Calculated properties

r2SCAN+SOC run on SrAu2F12 (strontium gold fluoride) [P-4m2], conduction electrons finished: maximum S²σ/τ at 300 K = 10 ×10¹⁰ W/(m K² s), maximum S²σ/τ at 600 K = 18 ×10¹⁰ W/(m K² s), maximum S²σ/τ at 900 K = 20 ×10¹⁰ W/(m K² s)
HSE06 run on svyatoslavite (Al2CaSi2O8) finished: high-frequency dielectric constant = 2.42, refractive index = 1.56, birefringence δ = 0.032, normal-incidence reflectance below the band gap = 0.047, high-frequency polarizability α_∞ = 13.2 Å³ per formula unit [observed: refractive index 1.578 (svyatoslavite, at 589 nm, middle principal value); Al2CaSi2O8 (anorthite, P-1): size of the birefringence 0.013 (single crystal, at 589 nm)]
r2SCAN+SOC run on CdZnTe2 (cadmium zinc telluride) [R3m], p-type transport finished: thermopower S with 1e+18 carriers/cm³ at 300 K = 384 uV/K, thermopower S with 1e+19 carriers/cm³ at 300 K = 207 uV/K, thermopower S with 1e+20 carriers/cm³ at 300 K = 102 uV/K, thermopower S with 1e+21 carriers/cm³ at 300 K = 29 uV/K
r2SCAN run on Al4CO4 [Cmc21] finished: rms vibrational amplitude of Al in the a direction at 298 K = 0.060 Å, b-axis RMS displacement of Al at 298 K = 0.067 Å, rms displacement of Al along c at 298 K = 0.064 Å, rms vibrational amplitude of C in the a direction at 298 K = 0.063 Å, b-axis RMS displacement of C at 298 K = 0.071 Å, rms displacement of C along c at 298 K = 0.064 Å
HSE06+SOC run on gamma-P3N5 [Imm2], conduction electrons finished: thermopower S with 1e+18 carriers/cm³ at 900 K = -715 uV/K, thermopower S with 1e+19 carriers/cm³ at 900 K = -516 uV/K, thermopower S with 1e+20 carriers/cm³ at 900 K = -319 uV/K, thermopower S with 1e+21 carriers/cm³ at 900 K = -133 uV/K
r2SCAN+rVV10 run on MgHgSe2 [Pmn21] finished: pressure derivative of the highest mode frequency = 7.5 cm-1/GPa, Grüneisen parameter of the highest-frequency mode = 1.28, minimum phonon Gruneisen parameter with a low-frequency cutoff of 50 cm-1 = -2.1, modulus of volume elasticity = 51 GPa
r2SCAN+rVV10 run on Ba2YS3 [C2/m], at 600 K (remark: metallic, and in good metals electrons carry most of the heat; the lattice part leaves out scattering by electrons, so may be too high) finished: phonon thermal conductivity in the a direction inside one 100 nm grain = 2.1 W/(m K), intragranular κ_lat along the b axis (grain size 100 nm) = 2.0 W/(m K), κ_L ∥ c (within one 100 nm grain) = 1.9 W/(m K)
r2SCAN+rVV10 and r2SCAN run on LaSrSbTe [R3m] finished: C11 = 80.2 GPa, C12 = 22.9 GPa, C13 = 31.0 GPa, C33 = 66.3 GPa, C44 = 35.5 GPa, C14 = 12.7 GPa